DFT results

Crystal, Space group, System, Functional, Remark, Result
PbHfO3, P63/mmc, -, r2SCAN meta-GGA, doubtful, harmonic mean of the directional hole effective masses 0.661 mₑ
Cd₆TiO₈, Fm3̄m, -, MGGAC, -, harmonic mean of the directional hole effective masses 0.910 mₑ
In₃GaAl₂Sb₅P, Cm, on the lattice of In3GaAl2As5P, r2SCAN meta-GGA, -, harmonic mean of the directional hole effective masses 0.191 mₑ; median of the optical transition energies 4.212 eV
ordered W₀.₇₅Mo₀.₂₅O₃, Pmmm, +0.8% biaxial strain in the (010) plane, r2SCAN meta-GGA, doubtful, harmonic mean of the directional hole effective masses 1.696 mₑ
Cs₂LiInCl₆, Fm3̄m, on the lattice of Cs2LiFeCl6, DFT (PBEsol), doubtful, harmonic mean of the directional hole effective masses 1.190 mₑ
Li₂HgGeS₂Se₂, Fmm2, -, GLLB-SC, doubtful, harmonic mean of the directional hole effective masses 1.136 mₑ
AgNCO, P2₁/m, at 3 GPa, r²SCAN+D3(BJ), doubtful, harmonic mean of the directional hole effective masses 1.549 mₑ
CsLiZrF6, P312, "+3% biaxial strain in the (0001) plane, other dimensions held", DFT (PBEsol), -, harmonic mean of the directional hole effective masses 2.953 mₑ; E_strained − E_unstrained 5.558 meV/atom; average in-plane stress (tensile positive) 1.519 GPa
CaMnTeSO8, P3m1, on the lattice of CaMgTeSO8, DFT (PBEsol), doubtful, harmonic mean of the directional hole effective masses 3.799 mₑ
Cu₂HgTiS₄, I4̄2m, -, WC, doubtful, harmonic mean of the directional hole effective masses 0.622 mₑ
PbMgPF, P4/nmm, -, r²SCAN+rVV10, -, harmonic mean of the directional hole effective masses 5.525 mₑ; elastic stiffness constant C11 119.2 GPa; elastic stiffness constant C12 34.57 GPa; elastic stiffness constant C13 41.56 GPa; elastic stiffness constant C33 76.09 GPa
Pb₂AlNbO₆, Fm3̄m, -, DFT (PBEsol), -, harmonic mean of the directional hole effective masses 0.421 mₑ
KAuCdS₂, P2/c, +1% uniaxial strain along [100], vdW-DF, -, harmonic mean of the directional hole effective masses 0.985 mₑ
Cs4TaV3N8, P-4m2, -, OFR2, doubtful, harmonic mean of the directional hole effective masses 0.321 mₑ
Hf₂ZrTiO₈, Pm, +1% uniaxial strain along [001], r2SCAN meta-GGA, -, harmonic mean of the directional hole effective masses 2.847 mₑ
H₃CdSI₃, P1, -, r²SCAN+D3(BJ), doubtful, harmonic mean of the directional hole effective masses 0.820 mₑ